DFT results

With r2SCAN meta-GGA, we obtain for TbNiGe [Pnma, no. 62] a shear modulus of 61 GPa and a Young's modulus of 156 GPa. With r²SCAN+rVV10, we obtain for AsSeS [C2/m, no. 12] a shear modulus of 15 GPa and a Young's modulus of 39 GPa. With r²SCAN+rVV10, we obtain for Sc2GeI2 [R-3m, no. 166] a shear modulus of 19 GPa and a Young's modulus of 47 GPa. Calculations on Ta5N6 [P63/mcm, no. 193] with r2SCAN meta-GGA yield a shear modulus of 181 GPa and a Young's modulus of 453 GPa. With r²SCAN+U, we obtain for Cr2SiO4 [Fddd] a shear modulus of 67 GPa and a Young's modulus of 169 GPa. Calculations on ordered CuIn0.5Ga0.5Te2 [I-4, no. 82] with r2SCAN meta-GGA yield a shear modulus of 25 GPa and a Young's modulus of 64 GPa. Calculations on Gd3YV4O16 [C222, no. 21] with r2SCAN meta-GGA yield a shear modulus of 50 GPa and a Young's modulus of 133 GPa. Calculations on Tb2IrZn [P21/m, no. 11] with r2SCAN meta-GGA yield a shear modulus of 24 GPa and a Young's modulus of 66 GPa. Calculations on TiRh3 [Pm-3m] with r2SCAN meta-GGA yield a shear modulus of 140 GPa and a Young's modulus of 354 GPa. Calculations on V2O3F [Cmcm, no. 63] with r²SCAN+U yield a shear modulus of 74 GPa and a Young's modulus of 190 GPa. Calculations on MnOsGe [C2/m, no. 12] with r2SCAN meta-GGA yield a shear modulus of 82 GPa and a Young's modulus of 214 GPa. With r2SCAN meta-GGA, we obtain for PdS [P42/mmc, no. 131] a shear modulus of 21 GPa and a Young's modulus of 60 GPa. Calculations on Li2MnSnSe4 [Pc, no. 7] with r2SCAN meta-GGA yield a shear modulus of 13 GPa and a Young's modulus of 36 GPa. With r2SCAN meta-GGA, we obtain for Sr5Bi2Sb2 [Cmce, no. 64] a shear modulus of 18 GPa and a Young's modulus of 46 GPa. Calculations on BeAl2S4 [I-4, no. 82] with r2SCAN meta-GGA yield a shear modulus of 39 GPa and a Young's modulus of 97 GPa. With r2SCAN meta-GGA, we obtain for Fe2Co2Al7 [I4/mmm, no. 139] a shear modulus of 115 GPa and a Young's modulus of 278 GPa.